Computed values

We ran r²SCAN on arsenic in an interstitial position (As_i) in wurtzite beryllia (defect charge of +3) and found that its on-site force constant of As along the softest direction is 27.3 eV/Å², its on-site IFC of As (intermediate axis) is 28.6 eV/Å² and its on-site force constant of As along the stiffest direction is 37.6 eV/Å².

We ran r²SCAN on an arsenic-on-aluminum substitution (As_Al) in aluminum nitride (AlN) (-1 charge state with 1 unpaired e⁻) and found that its on-site force constant of As along the softest direction is 9.6 eV/Å², its on-site IFC of As (intermediate axis) is 13.9 eV/Å² and its on-site force constant of As along the stiffest direction is 15.2 eV/Å².